Simulation summary

crystal; case; theory; remark; log10 of the ratio of the uptake rate on W(110) to that on SiO2 at 150 °C
clean tungsten (110) versus OH-terminated amorphous SiO2 (4.1 OH/nm²); "initial uptake of tricarbonyl(trimethylenemethane)ruthenium after the inhibitor 3-hexyne (100 Pa; a full layer wherever it stays), 10 Pa precursor partial pressure"; transition-state theory on rev-vdW-DF2//r2SCAN+rVV10 (no better than guessing on published processes); "this method missed its lab check on sticking probabilities; first steps on ideal surfaces, not a film's selectivity; one patch of a glass that a learned potential made; the reference surface relaxed to a lower form; the slab has a lower form; this approach missed its lab check on selectivity; uptake on W(110) is rough"; -26.3